Calculated properties

We ran rev-vdW-DF2 on single H atom adsorbed on Rh(211) with 2.2 preadsorbed hexafluoroacetylacetonate ligands per nm² (1.78 nm² cell, hfac: hexafluoroacetylacetonate) (remark: the layer rearranges into a lower form than its reference; the search may have missed a lower arrangement of the layer) and found that its net Bader charge on the adsorbate is -0.10 e, its work function change on adsorption is 0.01 eV and its highest harmonic wavenumber of the adsorbate is 1335 cm-1.